Crystal	System	Functional	Mean Bader charge of Nd [e]	Mean Bader charge of Zr [e]	Mean Bader charge of O [e]
polar Pca2₁ ZrO2 containing Nd on 6.25% of cation sites together with compensating O-site vacancies on 1.56% of O sites	lattice-matched to the polar phase's (001) plane under -2% biaxial strain, own minimum-energy orientation, cation disorder from a single Zr30Nd2O63 SQS	r2SCAN+rVV10	2.20	2.68	-1.35